Computed values

gaseous ZnCl(NEt2), name: chloro(diethylamido)zinc by ωB97M-V without VV10//ωB97X-D3(BJ) => permanent electric dipole moment 2.64 D